Crystal  Symmetry  System  experiment  Theory  Result
cubic Rb2S  -  +2.4% biaxial strain in the (110) plane  unstrained Rb2S (Fm-3m): density = 2.912 g/cm³ (given as specific gravity)  DFT-PBEsol  density 2.916 g/cm³; mean distance to the nearest neighbour 3.317 Å; shortest distance from Rb to its first shell of neighbours 3.317 Å; longest distance from Rb to its first shell of neighbours 3.383 Å; strain normal to the (110) plane -2.115 %
InAlNSb  P3m1  -  -  DFT-PBEsol  density 5.396 g/cm³; mean distance to the nearest neighbour 2.156 Å; lattice constant a 3.878 Å; lattice constant c 6.558 Å; mean distance from the N site to its 4 nearest neighbours 2.194 Å
NaCl-type LiBr  -  -  density = 3464 kg/m³ (298 K), a = 5.49 Å (NaCl structure, x-ray diffraction)  DFT-PBEsol  density 3.643 g/cm³; mean distance to the nearest neighbour 2.705 Å; lattice constant a 5.410 Å; mean distance from the Li site to its 6 nearest neighbours 2.705 Å
AlInN2  R-3m  -  -  DFT-PBEsol  density 6.778 g/cm³; mean distance to the nearest neighbour 2.139 Å; lattice constant a 3.074 Å; lattice constant c 15.25 Å; mean distance from the Al site to its 6 nearest neighbours 2.091 Å
Ti3Ru2Al  P4/mmm  -  -  DFT-PBEsol  density 7.047 g/cm³; mean distance to the nearest neighbour 2.640 Å; lattice constant a 3.073 Å; lattice constant c 9.301 Å; mean distance from the Ti site to its 12 nearest neighbours 2.793 Å
Cu3La2AlO6  C2/m  -  -  DFT (r2SCAN)  density 5.490 g/cm³; mean distance to the nearest neighbour 1.930 Å; lattice constant a 6.041 Å; lattice constant b 10.54 Å; lattice constant c 5.995 Å; β of the conventional cell 110.3 °
HfRuPtSi2  I-4m2  -  -  DFT-PBEsol  density 11.58 g/cm³; mean distance to the nearest neighbour 2.456 Å; lattice constant a 3.928 Å; lattice constant c 9.864 Å; mean distance from the Pt site to its 4 nearest neighbours 2.374 Å
BP  P63/mmc  -  BP (sphalerite, F-43m): density = 2.9 g/cm³ (low-temperature form)  DFT (r2SCAN)  density 3.371 g/cm³; mean distance to the nearest neighbour 2.175 Å; lattice constant a 3.060 Å; lattice constant c 5.076 Å; shortest distance from B to another atom 2.175 Å
NbCo2Al  P4/mmm  -  -  DFT-PBEsol  density 7.929 g/cm³; mean distance to the nearest neighbour 2.497 Å; lattice constant a 2.767 Å; lattice constant c 6.504 Å; mean distance from the Co site to its 14 nearest neighbours 2.710 Å
cubic KTaO3  -  +2.4% biaxial strain in the (001) plane  unstrained KTaO3 (cubic perovskite, Pm-3m): density = 7.012 g/cm³  DFT (r2SCAN)  density 6.707 g/cm³; mean distance to the nearest neighbour 2.181 Å; shortest distance from Ta to its first shell of neighbours 1.982 Å; longest distance from Ta to its first shell of neighbours 2.046 Å; strain normal to the (001) plane -0.818 %
Ta  Im-3m  +1% biaxial strain in the (001) plane  unstrained Ta (Im-3m): density = 16.6 g/cm³ (bulk)  DFT-PBEsol  density 16.87 g/cm³; mean distance to the nearest neighbour 2.850 Å; shortest distance from Ta to its first shell of neighbours 2.850 Å; longest distance from Ta to its first shell of neighbours 2.850 Å; strain normal to the (001) plane -1.188 %
ZnAgSb  F-43m  -  -  DFT-PBEsol  density 7.661 g/cm³; mean distance to the nearest neighbour 2.749 Å; lattice constant a 6.348 Å; mean distance from the Zn site to its 4 nearest neighbours 2.749 Å
rock-salt ZrN  Fm-3m  +2.4% biaxial strain in the (001) plane  unstrained ZrN (B1, Fm-3m): density = 7.3 g/cm³ (X-ray)  DFT-PBEsol  density 7.135 g/cm³; mean distance to the nearest neighbour 2.254 Å; shortest distance from N to its first shell of neighbours 2.254 Å; longest distance from N to its first shell of neighbours 2.331 Å; strain normal to the (001) plane -0.966 %
RuCuAl  I4mm  -  -  DFT-PBEsol  density 8.264 g/cm³; mean distance to the nearest neighbour 2.534 Å; lattice constant a 2.979 Å; lattice constant c 8.674 Å; mean distance from the Ru site to its 14 nearest neighbours 2.728 Å
AgInSe2  R-3m  -  a = 3.947, c = 19.884 Å (α-NaFeO2 type, 300 K, metastable high-pressure phase at 1 bar); AgInSe2 (chalcopyrite, I-42d): density = 5.81 g/cm³ (X-ray)  DFT-PBEsol  density 7.292 g/cm³; mean distance to the nearest neighbour 2.786 Å; lattice constant a 3.941 Å; lattice constant c 19.33 Å; mean distance from the Ag site to its 6 nearest neighbours 2.783 Å
HfNbC2  R-3m  -  -  DFT-PBEsol  density 10.60 g/cm³; mean distance to the nearest neighbour 2.250 Å; lattice constant a 3.195 Å; lattice constant c 15.70 Å; mean distance from the Nb site to its 6 nearest neighbours 2.239 Å
CuTaW2  P4mm  -  -  DFT-PBEsol  density 16.78 g/cm³; mean distance to the nearest neighbour 2.683 Å; lattice constant a 3.209 Å; lattice constant c 5.884 Å; mean distance from the Cu site to its 14 nearest neighbours 2.869 Å
Nb3Sb  Pm-3n  -  density = 8.83 g/cm³ (β-W), a = 5.262 Å (A15)  DFT-PBEsol  density 9.272 g/cm³; mean distance to the nearest neighbour 2.695 Å; lattice constant a 5.235 Å; mean distance from Sb to its 12 nearest neighbours 2.926 Å
LaB6  Pm-3m  -1.6% biaxial strain in the (001) plane  unstrained LaB6 (Pm-3m): density = 4.722 g/cm³ (X-ray density)  DFT-PBEsol  density 4.952 g/cm³; mean distance to the nearest neighbour 1.824 Å; shortest distance from B to its first shell of neighbours 1.619 Å; longest distance from B to its first shell of neighbours 1.744 Å; strain normal to the (001) plane 0.183 %
antifluorite K2Se  -  -  density = 2.29 g/cm³ (cubic, 298 K), a = 7.68 Å (fluorite, X-ray diffraction)  DFT-PBEsol  density 2.360 g/cm³; mean distance to the nearest neighbour 3.299 Å; lattice constant a 7.619 Å; mean distance from the K site to its 4 nearest neighbours 3.299 Å
ordered NaBr0.75Cl0.25  Pm-3m  -  -  DFT-PBEsol  density 3.054 g/cm³; mean distance to the nearest neighbour 2.922 Å; lattice constant a 5.844 Å; mean distance from Cl to its 6 nearest neighbours 2.922 Å; mean distance from Br to its 6 nearest neighbours 2.922 Å
Cd2SnSSe2  I4mm  -  -  DFT (r2SCAN)  density 6.258 g/cm³; mean distance to the nearest neighbour 2.734 Å; lattice constant a 4.082 Å; lattice constant c 16.99 Å; mean distance from the Cd site to its 6 nearest neighbours 2.858 Å
RbAg3Cl4  Pm-3m  -  -  DFT-PBEsol  density 4.878 g/cm³; mean distance to the nearest neighbour 2.862 Å; lattice constant a 5.724 Å; mean distance from Rb to its 6 nearest neighbours 2.862 Å; mean distance from Ag to its 6 nearest neighbours 2.862 Å
NaSrP  P-62m  -  -  DFT-PBEsol  density 3.167 g/cm³; mean distance to the nearest neighbour 2.988 Å; lattice constant a 7.604 Å; lattice constant c 4.447 Å; mean distance from the P site to its 9 nearest neighbours 3.064 Å